Simulation summary

tetragonal RuIrGeSi [P4mm] (+1% (001) biaxial strain, out-of-plane dimension fixed) was studied in SevenNet-l3i5 (machine-learned potential), where its strain energy Es equals 4.297 meV atom⁻¹ and its average in-plane normal stress (+ tensile, − compressive) equals 4.892 GPa.